Simulation summary

1. dissociative electron ionisation of an isolated HC$_3$N molecule giving neutral NCCC, H⁺ and 2 outgoing electrons, parent molecule: cyanoacetylene: PBE0-D3(BJ)//ωB97X-D3(BJ) thermochemical threshold energy at 0 K 19.36 eV
2. gas-phase ion-pair formation e⁻ + AsCl2(NEt2) → AsCl(NEt2)⁺ + Cl⁻ + e⁻: B2GP-PLYP-D3(BJ)//ωB97X-D3(BJ) (remark: not checked against measurements) thermochemical threshold energy at 0 K 6.30 eV
3. gas-phase negative ion formation via e⁻ + HfF(OH)$_2$ → Hf(OH)$_2$⁻ + F: r2SCAN-D4//ωB97X-D3(BJ) (remark: not checked against measurements) thermochemical threshold energy at 0 K 6.70 eV
4. the gas-phase dissociative electron attachment e⁻ + MoO2FCl → MoO2Cl + F⁻: r2SCAN-D4//ωB97X-D3(BJ) (remark: not checked against measurements) thermochemical threshold energy at 0 K 2.45 eV